rev-vdW-DF2 predicts that cubic Laves phase Zn2Zr has a phonon cutoff frequency ν_max, excluding LO–TO splitting of 266 cm^-1, an E_ZPE of 0.026 eV/atom and a phonon entropy at 298 K per mole of formula units of 108.7 J/(mol K). rev-vdW-DF2 predicts that Zn12Pt7 in Pbam, No. 55 has a phonon cutoff frequency ν_max, excluding LO–TO splitting of 241 cm^-1, an E_ZPE of 0.024 eV/atom and a phonon entropy at 298 K per mole of formula units of 759.4 J/(mol K). rev-vdW-DF2 predicts that hexagonal close-packed Ti has a phonon cutoff frequency ν_max, excluding LO–TO splitting of 282 cm^-1, an E_ZPE of 0.034 eV/atom and a phonon entropy at 298 K per mole of formula units of 30.4 J/(mol K). rev-vdW-DF2 gives rhombohedral Ni3C a phonon cutoff frequency ν_max, excluding LO–TO splitting of 690 cm^-1, an E_ZPE of 0.055 eV/atom and a phonon entropy at 298 K per mole of formula units of 96.3 J/(mol K). rev-vdW-DF2 predicts that Rh2P in Fm-3m has a phonon cutoff frequency ν_max, excluding LO–TO splitting of 406 cm^-1, an E_ZPE of 0.042 eV/atom and a phonon entropy at 298 K per mole of formula units of 79.9 J/(mol K). rev-vdW-DF2 gives ZrB12 in Fm-3m, No. 225 a phonon cutoff frequency ν_max, excluding LO–TO splitting of 1090 cm^-1, an E_ZPE of 0.116 eV/atom and a phonon entropy at 298 K per mole of formula units of 123.3 J/(mol K). rev-vdW-DF2 predicts that gamma-Zn11Co2 has a phonon cutoff frequency ν_max, excluding LO–TO splitting of 236 cm^-1, an E_ZPE of 0.027 eV/atom and a phonon entropy at 298 K per mole of formula units of 476.9 J/(mol K). rev-vdW-DF2 gives V3B2 in P4/mbm a phonon cutoff frequency ν_max, excluding LO–TO splitting of 762 cm^-1, an E_ZPE of 0.077 eV/atom and a phonon entropy at 298 K per mole of formula units of 69.6 J/(mol K).